Formula & Symmetry & System & Theory & Remark & Result \\
\hline
ZnMoO$_{4}$ (zinc molybdenum oxide) & C2/m & Cl incorporated on the O sublattice (site 3 of 5), on 1 of 16 sublattice sites & r2SCAN & - & substitution energy 2.6 eV \\
SmRu$_{2}$Si$_{2}$ & I4/mmm & (100) surface plane, film thickness 4.2 Å & PBEsol & - & E$_{vac}$ − E$_{F}$ 4.2 eV \\
MoSeTe & Imm2 & - & rVV10 & without LO-TO splitting & highest Γ-point phonon frequency 302 1/cm \\
MnHgC$_{4}$N$_{4}$Se$_{4}$ & I-4 & Ga incorporated on the C sublattice, on 1 of 8 sublattice sites & PBEsol & - & mean separation between the doped site and its nearest neighbour (NN) 1.866 Å; relative variation of the volume per atom -0.411 % \\
USb & Fm-3m & neutral U-on-Sb antisite, 32-atom cell, Sb-rich & SevenNet-l3i5 (machine-learned potential) & - & formation energy 3.0 eV \\
Rh$_{6}$NiAl$_{5}$ & Cmmm & - & r2SCAN & - & DOS within ~0.4 eV of E$_{F}$ 0.321 states/eV per atom; spin polarisation in the vicinity of the Fermi level -40.88 %; largest local magnetic moment (spin contribution) 1.037 μB \\
Sc2N & R-3m & neutral N vacancy (site 2 of 2), 24-atom cell & r2SCAN & - & DOS within ~0.4 eV of E$_{F}$ 0.867 states/eV per atom \\
VMo$_{3}$ & Fm-3m & Ti incorporated on the vanadium sublattice, on 1 of 8 sublattice sites & r2SCAN & - & substitution energy -0.1 eV \\
Y$_{2}$TeSe & P4mm & neutral Se-site vacancy, 32-atom supercell, referenced to the pure elements & PBEsol & - & formation energy 4.0 eV \\
TaNbC$_{2}$ & P31m & neutral Ta-site vacancy (3-fold site), calculated in a cell of 36 atoms & HSE06 & - & DOS within ~0.4 eV of E$_{F}$ 0.302 states/eV per atom \\
Sb$_{2}$AsS$_{2}$ & - & neutral Sb-site vacancy (3-fold site) in a sheet, 30-atom supercell, referenced to the pure elements & GAM & doubtful: it includes the strain energy of another functional's geometry & formation energy 1.4 eV \\
In5AsSb4 & I-4 & (100) surface, 10.2 Å film & r2SCAN+D4 & doubtful: the cells may differ in a second way, such as a distortion that only some of them made, so their differences needn't come from the stated change & calculated direct gap E$_{g}$,dir 1.127 eV \\
Zr$_{3}$GaN & Cmcm & (110) surface plane, film thickness 9.7 Å & r2SCAN & - & calculated band gap 0.0 eV \\
GdAl & - & (110) film, about 8 Å thick, with In for the outermost Al & PBEsol+SOC & - & DOS within ~0.2 eV of E$_{F}$ 1.417 states/eV per atom; largest local magnetic moment (spin contribution) 6.909 μB; maximum magnitude of the site-projected orbital moment 0.097 μB \\
Cd2HgTe3 & - & (100) film, about 14 Å thick ({11-20} on the underlying hexagonal axes), with S for the outermost Te & HSE06 & - & calculated band gap 1.6 eV \\
ZrNi$_{3}$Ge$_{2}$ & P6$_{3}$/mmc & neutral Zr-site vacancy, 36-atom supercell, referenced to the pure elements & r2SCAN+rVV10 & - & formation energy 3.7 eV \\
BaPtAl$_{2}$ & Cmcm & (001) surface plane, film thickness 14.6 Å & r2SCAN+SOC & - & DOS within ~0.2 eV of E$_{F}$ 0.569 states/eV per atom \\
Au$_{5}$Cu$_{2}$ & C2/c & - & TM & doubtful: it includes the strain energy of another functional's geometry & E$_{f}$ 0.0 eV atom⁻¹ \\
MgCu$_{5}$ & F-43m & Zn incorporated on the Mg sublattice, on 1 of 4 sublattice sites & r2SCAN & - & lattice parameter a 6.759 Å; doped-site bond distance d$_{avg}$, averaged over the 16 nearest neighbours 2.808 Å; relative variation of the volume per atom -1.005 % \\
Ba$_{2}$Pt$_{2}$Al & R-3m & (11-20) surface plane, film thickness 4.4 Å & HISS & - & E$_{vac}$ − E$_{F}$ 2.1 eV \\
Cr$_{3}$Pd$_{2}$ & - & (110)-oriented slab, thickness of about 8 Å, with substitution of the outermost Cr by Ta & PBEsol & - & ⟨d$_{NN}$⟩ 2.400 Å; thickness d from the bottommost to the topmost atom 6.414 Å; substituent–host NN distance in the slab 2.468 Å \\
Cu$_{5}$Sn & Cmmm & (100) surface plane, film thickness 7.6 Å & vdW-DF3-opt2 & - & DOS within ~0.2 eV of E$_{F}$ 0.336 states/eV per atom \\
CoCuSn$_{2}$ & P-6m2 & - & PET-OMat-S (machine-learned potential) & - & stiffness matrix element C44 53.70 GPa; Poisson's ratio (Voigt–Reuss–Hill average) 0.339; isotropic aggregate V$_{P}$ 4.019 km/s; transverse acoustic velocity v$_{T}$ in polycrystalline form 1.982 km/s; θ$_{D}$ from elastic constants 251.9 K \\
EuZnCuGa$_{2}$ & I2$_{1}$2$_{1}$2$_{1}$ & - & HSE06 & - & calculated band gap 0.0 eV \\